Computed values

[GGA-PBEsol] Sn6PAs3 [R-3m], at 0.5 GPa: atomic volume = 29.1 A^3/atom